DFT results

* beta-NaFeO2-type zinc germanium nitride, +1.2% equibiaxial strain in (010): PBE hole eff. mass (directional harmonic avg.) 0.437 m0, E$_{strained}$ − E$_{unstrained}$ 3.349 meV per atom, avg. in-plane stress (+ = tension) 3.901 GPa
* strontium indium niobium nitride Sr$_{2}$InNbN$_{4}$ (C2/m): PBE hole eff. mass (directional harmonic avg.) 0.483 m0